DFT-PBE predicts that the (100) surface of SnSiO4 (P-421m) (9.1 Å film) has a surface formation energy of 0.72 J/m².
r2SCAN+rVV10 predicts that intermetallic CaBi2(001) (Cmcm) (9.1 Å thick) (remark: doubtful: it includes the strain energy of another functional's geometry) has a surface formation energy of 0.62 J/m².
DFT-PBE predicts that Hg2Cd2S3Se(11-20) (P3m1) (10.7 Å thick) has a surface formation energy of 0.19 J/m².
DFT-r2SCAN gives the (010) surface of tantalum oxide Ta2O5 (Pmmn) (13.1 Å thick) (remark: doubtful: it includes the strain energy of another functional's geometry) a surface formation energy of 0.87 J/m².
r2SCAN+D3(BJ) predicts that In3P2Sb(100) (I-4m2) (4.4 Å thick) (remark: doubtful: it includes the strain energy of another functional's geometry) has a surface formation energy of 0.57 J/m².
DFT-PBE gives the (100) surface of tungsten molybdenum silicide W2MoSi6 (C2/m) (5.9 Å thick) (remark: doubtful: it includes the strain energy of another functional's geometry) a surface formation energy of 2.43 J/m².
PBEsol+D3 predicts that NaAsF6(001) (Fm-3m) (4.0 Å thick) has a surface formation energy of 0.17 J/m².
DFT-r2SCAN predicts that MnP-type PdGe(001) (6.3 Å thick) (remark: doubtful: it includes the strain energy of another functional's geometry) has a surface formation energy of 1.28 J/m².